{"compound": "HfF3", "space_group": "Pnma", "method": "r²SCAN", "density [g/cm³]": 8.32, "energy above competing phases [meV/atom]": 340, "cohesive energy [eV/atom]": 5.73}
{"compound": "Ni8Co3Mn3O16", "space_group": "C2/m", "method": "r2SCAN+U", "density [g/cm³]": 5.97, "energy above competing phases [meV/atom]": 29}
{"compound": "2H-MoS2", "space_group": "P63/mmc", "method": "rev-vdW-DF2", "density [g/cm³]": 4.95, "measured": "density = 5.06 g/cm³ (molybdenite)"}
{"compound": "La6Ce3N10", "space_group": "C2/m", "method": "r²SCAN", "density [g/cm³]": 6.57, "cohesive energy [eV/atom]": 5.90}
{"compound": "Mn3V3O8", "space_group": "P2/c", "method": "r²SCAN", "density [g/cm³]": 4.84, "energy above competing phases [meV/atom]": 1, "cohesive energy [eV/atom]": 5.69}
{"compound": "CaCuVO4F", "space_group": "C2/c", "method": "r²SCAN", "density [g/cm³]": 3.95, "energy above competing phases [meV/atom]": 45, "cohesive energy [eV/atom]": 5.39}
{"compound": "Ca2O(O2)", "space_group": "P2/c", "method": "r2SCAN+rVV10", "density [g/cm³]": 3.18, "energy above competing phases [meV/atom]": 112, "cohesive energy [eV/atom]": 5.13}
{"compound": "MnIr3PtGa3", "space_group": "I41/amd", "method": "r²SCAN", "density [g/cm³]": 15.26, "energy above competing phases [meV/atom]": 38, "cohesive energy [eV/atom]": 5.36, "states at Fermi level [per eV per atom]": 0.25}